Computed values

antipolar o-HfO2 (Pbca) (clamped to the polar phase's (101) plane at -1% biaxial strain, in its own lowest orientation) was studied in LDA (remark: not checked against measurements), where its energy relative to the polar Pca21 film equals -22.5 meV per formula unit.